{"formula": "ferroelectric Pca2_1 Hf0.5Zr0.5O2(001) film sandwiched between W(110) electrodes under short-circuit conditions", "case": "8 cation planes thick, ordered alloy, bcc W strained to fit the film, abrupt single-domain model, polarization counted from cubic fluorite, with Nb in place of the metal of the electrode's first plane at its top interface, polarized toward the top interface, at the interface that the polarization points toward", "xc": "r2SCAN+rVV10", "remark": "not checked against measurements; the film reconstructed here", "areal density of contacts from the film's Hf to the electrode's Nb [per nm²]": 13.9, "shortest length of contacts from the film's Hf to the electrode's Nb [Å]": 2.92, "mean length of contacts from the film's Hf to the electrode's Nb [Å]": 3.32}